Calculated properties

| formula | case | method | remark | result |
|---|---|---|---|---|
| (N₂)_i in amorphous In–Ga–Zn–O (In:Ga:Zn = 2:1:2) | Fermi level at the conduction band minimum, against N2 gas | HSE06 (relaxed in HSE06) | a learned potential made the glass; not checked against measurements; without dispersion | standard deviation over sites beside voids of the formation energy (charge 0) 0.50 eV |
| amorphous In-Ga-Zn oxide (In:Ga:Zn = 3:1:1) | O atom (bonded to 4 In; 2.75 Å from the defect) at an O vacancy holding one H (charge +1; as H on metal; the missing O was bonded to 1 In and 3 Zn; nearest metals Zn at 2.0 Å, Zn at 2.1 Å, Zn at 2.4 Å, In at 2.5 Å and In at 3.0 Å) | r2SCAN | such values missed their lab check; a learned potential made the glass; the sign means little, as η is near 1 | quadrupole coupling C_Q of ¹⁷O 1.41 MHz; field-gradient asymmetry η 0.93 |